Task: estimate the r²SCAN+rVV10 result for Y₈AsTe₄Se₃ (R-3m, rhombohedral).
Answer: permittivity at 633 nm (ε1) -2.9 and permittivity at 633 nm (ε2) 6.5

Task: estimate the r²SCAN+rVV10 result for ScCl₃·6H₂O (P2₁/c, monoclinic).
Answer: elastic constant (C46) 1.6 GPa

Q: What does r2SCAN give for AlZn₃Ir₂Ca₂ (Cm, monoclinic)?
A: The formation energy is -0.49 eV per atom.

Task: estimate the r2SCAN result for Sn₇Y₂La (Cmmm, orthorhombic).
Answer: resistivity times mean free path along worst axis 32.3 ×10⁻¹⁶ Ω m²

Q: What does r2SCAN give for ordered CaIrIn₀.₅Ga₁.₅ (Cm, monoclinic)?
A: The elastic constant (C44) is 63.9 GPa, the elastic constant (C55) is 35.3 GPa, the elastic constant (C66) is 29.4 GPa, the elastic constant (C15) is 2.5 GPa, the elastic constant (C25) is 0.8 GPa and the elastic constant (C35) is -3.0 GPa.

Task: estimate the r²SCAN+rVV10 result for tetragonal CoSe (P4/nmm).
Answer: mean Bader charge (Co) 0.47 e and mean Bader charge (Se) -0.47 e

Q: What does r2SCAN give for Al₁₃Zn₃ (Amm2, orthorhombic)?
A: The permittivity at 633 nm (ε1) is -47 and the permittivity at 633 nm (ε2) is 37.

Task: estimate the r2SCAN result for Pd8Ga2Ge (C2/m).
Answer: permittivity at 633 nm (ε1) -5.4 and permittivity at 633 nm (ε2) 19

Task: estimate the r²SCAN+U shifted to the HSE06 gap result for Fe₂Ca₃Si₄O₁₄ (C2/c, monoclinic).
Answer: refractive index at long wavelengths 1.78, electronic permittivity 3.16, refractive index at 589 nm 1.82, birefringence at long wavelengths 0.069, birefringence at 589 nm 0.092 and Abbe number 24

Task: estimate the r2SCAN result for TiIn (P4/mmm).
Answer: states at the Fermi level 0.38 per eV per atom

Task: estimate the HSE06 result for Cs2YbFe(CN)6 (Fm-3m).
Answer: calculated least direct gap 2.60 eV, calculated band gap with spin-orbit coupling 1.97 eV and calculated least direct gap with spin-orbit coupling 2.00 eV

Task: estimate the r2SCAN result for Au₃HfMg₂ (P4/mmm, tetragonal).
Answer: states at the Fermi level per eV per atom of its element (Hf 5d) 1.03 and states at the Fermi level per eV per atom of its element (Au 5d) 0.078

Q: What does HSE06 give for WNa₃H₈ (I-42m, tetragonal)?
A: The sizes of the largest moments within atomic spheres (W) is 0.28 μB.

Task: estimate the r2SCAN result for AlIr₂CaSi (P4/nmm, tetragonal).
Answer: mean Bader basin volume (Ca) 12.5 Å³, mean Bader basin volume (Ir) 28.0 Å³, mean Bader basin volume (Al) 6.7 Å³ and mean Bader basin volume (Si) 10.7 Å³

Q: What does r2SCAN give for Zn₂Cu₄Sc₃ (C2/m, monoclinic)?
A: The plasma frequency is 3.72 eV, the rms Fermi velocity is 3.62 ×10⁵ m/s, the resistivity times mean free path is 14.2 ×10⁻¹⁶ Ω m², the lowest plasma frequency is 2.82 eV, the highest plasma frequency is 4.42 eV and the resistivity times mean free path along best axis is 11.0 ×10⁻¹⁶ Ω m².

Q: What does r2SCAN give for RhSbS (Pca2₁, orthorhombic)?
A: The r2SCAN gap without the coupling is 1.07 eV.